Simulation summary

| Crystal | Space group | System | Method | Remark | Result |
|---|---|---|---|---|---|
| trigonal GaBaPO | P3m1, #156 | - | PBEsol | - | n_avg (long-wavelength limit, mean over directions) 2.799 |
| Y2Co2Ga | Immm | - | r2SCAN | - | volume per atom 18.1 Å3/atom |
| trigonal RhNaS2 | P-3m1, #164 | - | PBEsol | - | calculated minimum direct band gap 1.013 eV |
| trigonal Bi4SnSe7 | P-3m1, #164 | on the lattice of SnBi4S7 | r²SCAN+rVV10 | without LO-TO splitting | top zone-centre optical mode 199 cm⁻¹ |
| cubic CuAu3 | Pm-3m, #221 | -2% biaxial strain in the (110) plane | LDA | doubtful: the k-mesh, or the interpolation on it, may be too coarse | near-Fermi-level density of states (DOS, window half-width ≈ 0.2 eV) 0.262 states/eV per atom; mean Fermi velocity ⟨vF⟩ 8.829 10⁵ m/s |
| tetragonal AlInZnS4 | I-4, #82 | - | PET-OMAD-S (machine-learned potential) | - | lowest ω_opt(Γ) (< 0 if imaginary) 92.80 cm⁻¹; mean κ_lat (T = 300 K) 8.013 W m⁻¹ K⁻¹; phonon thermal conductivity κph in the plane normal to c at 300 K 7.828 W m⁻¹ K⁻¹; phonon thermal conductivity along the c-axis at 300 K 8.384 W m⁻¹ K⁻¹; orientation-averaged phonon thermal conductivity at 300 K for isotopically pure material 8.156 W m⁻¹ K⁻¹ |
| wurtzite GaP | P63mc | +1.5% biaxial strain in the (11-20) plane | PBEsol | - | lowest ω_opt(Γ) (< 0 if imaginary) 76.64 cm⁻¹ |
| trigonal Ir3Si2 | P-3m1, #164 | - | HSE06 | doubtful: it includes the strain energy of another functional's geometry | ΔEf -0.81 eV/atom |
| IrNiGeSi | Pmc21 | - | SevenNet-0 (machine-learned potential) | doubtful: it relaxed to a cell whose proportions differ from the given one's by over 8% | lowest ω_opt(Γ) (< 0 if imaginary) 77.29 cm⁻¹ |
| Hg7S2Se2Te3 | R3m | - | Stillinger-Weber (force field) | - | elastic stiffness c44 15.69 GPa; ν_VRH 0.351; aggregate compressional wave velocity VP 2.963 km s⁻¹; aggregate shear-wave velocity VS 1.420 km s⁻¹; elastic Debye temperature θD 154.0 K |
| TlSe-type GaInTe2 | - | -1% biaxial strain in the (110) plane | r2SCAN | - | elastic strain energy 1.148 meV per atom; average in-plane normal stress (+ tensile, − compressive) -0.609 GPa |
| InGa2AlSb4 | I-42m | - | rVV10 | without LO-TO splitting | top zone-centre optical mode 299 cm⁻¹ |
| rhombohedral WLi2NaO3F3 | R3, #146 | - | r2SCAN | - | crystal density 4.835 g/cc; mean nearest-neighbor separation 1.916 Å; unit-cell parameter a 5.187 Å; lattice constant c 14.40 Å; mean Na–neighbor distance (6 nearest neighbors) 2.309 Å; mean Li–neighbor distance (6 nearest neighbors) 2.111 Å |
| cubic ZnAu2Ni | Fm-3m, #225 | - | HISS | - | elastic stiffness c44 83.49 GPa; ν_VRH 0.420 |
| trigonal HgCd2S2Te | P3m1, #156 | - | PBEsol | - | ΔEf -0.37 eV/atom |
| rhombohedral CsCl3 | R-3m, #166 | - | r2SCAN | - | lowest ω_opt(Γ) (< 0 if imaginary) 67.68 cm⁻¹; average high-frequency dielectric constant 3.152; n_avg (long-wavelength limit, mean over directions) 1.775; refractive index difference ne − no 0.616 |